Formula & Case & Theory & Remark & Result \\
\hline
T-phase (P42/nmc) ZrO$_2$ (110) film with 4 layers of metal ions and vacuum on both sides & indexed on a 3.6 × 3.6 × 5.2 Å cell, bare, held to its symmetry & one-shot HSE06 on r²SCAN+rVV10 orbitals and geometries & not checked against measurements & energy of the crystal that it was cut from relative to the bulk monoclinic (P21/c) phase 96.6 meV per cation \\
free-standing HfO$_2$ slab (parent phase: polar orthorhombic Pca21, orientation: (111), cation layers: 5) & polar axis c, with 1 × (O replaced by 2 F) on each face per 45 Å² cell & LDA on r²SCAN+rVV10 geometries & not checked against measurements & energy of the crystal that it was cut from relative to the bulk monoclinic (P21/c) phase 48.6 meV per cation; vacuum level at the polarization's positive face minus that at its negative face -2.12 eV \\
free-standing Hf$_{0.5}$Zr$_{0.5}$O$_2$ slab (parent phase: polar orthorhombic Pca21, orientation: (001), cation layers: 8) & polar axis c, Hf and Zr in alternate planes, with 2 H2O taken up on each face per 26 Å² cell, faces named by its polarization as cut & r²SCAN+rVV10 & not checked against measurements & energy of the crystal that it was cut from relative to the bulk monoclinic (P21/c) phase 39.3 meV per cation \\